- InAlPAs (P3m1), on the lattice of InAlPSb: PET-OMat-S (machine-learned potential) bulk modulus 35 GPa
- TiSiSe (P4/nmm): GGA-PBEsol bulk modulus 122 GPa